DFT results

- gaseous CoF2⁺, quintet, cation of: cobalt difluoride: ωB97X-D3(BJ) Co–F distance (center to ligand) 1.662 Å, F–Co–F angle 178 degrees
- gaseous CoF⁺, quartet, cation of: cobalt monofluoride: ωB97X-D3(BJ) Co–F distance 1.688 Å